Q: What does PET-OMat-S (machine-learned potential) give for the point defect Pd_{Ni} in tetragonal Fe2Ir9Ni (space group No. 123) (1 in 4)?
A: The substitution energy is 0.34 eV.

Q: What does HSE06@PBE give for NaH (space group Fm-3m)?
A: The theoretical minimum direct energy gap is 5.831 eV.

Task: estimate the WC result for a (100)-oriented surface of tetragonal WPd3 (space group No. 139) (5.8 Å film).
Answer: work function φ 4.70 eV

Q: What does GW (G₀W₀@r²SCAN) give for a neutral Te vacancy (site 4 of 6) in Cd2ZnTe3 (space group Pm) (24-atom cell)?
A: The theoretical max. energy gap near EF is 1.401 eV and the theoretical energy of the lowest unoccupied state relative to the highest occupied state is 1.401 eV.

Task: estimate the PBEsol result for trigonal CaAu2AgZn2 (space group No. 164) (remark: without LO-TO splitting).
Answer: top zone-centre optical mode 199 cm-1

Q: What does r2SCAN give for the neutral point defect V_{Zn} (site 2 of 4) in monoclinic ordered Sr0.25Ca0.75Zn2 (space group No. 8) (36-atom cell)?
A: The density of states within about 0.4 eV of the Fermi energy is 0.513 states/eV per atom.

Task: estimate the PBEsol result for Zr3Pd2Zn (space group P4mm).
Answer: density of states within about 0.4 eV of the Fermi energy 0.804 states/eV per atom

Q: What does PBEsol give for a (11-20)-oriented surface of trigonal CdZn3S2Te2 (space group No. 156) (4.1 Å film)?
A: The conduction band minimum below the vacuum level is 3.26 eV.

Task: estimate the TASK result for α-cristobalite SiO2 (space group P41212).
Answer: theoretical max. energy gap near EF 8.747 eV and theoretical energy of the lowest unoccupied state relative to the highest occupied state 8.747 eV
Experimentally, SiO2 (phase not stated) has a band gap of 9.0 eV (indirect).

Task: estimate the r2SCAN result for the point defect Ti_{Sb} in rhombohedral Sb (1 in 32).
Answer: substitution energy 0.90 eV

Q: What does PBEsol give for monoclinic Cs2K2NiO4 (space group No. 8)?
A: The atomic volume is 20.4 A^3/atom.

Task: estimate the N12 result for the neutral point defect O_{i} in monoclinic RuRh4 (space group No. 12) (30-atom cell).
Answer: density of states within about 0.4 eV of the Fermi energy 1.244 states/eV per atom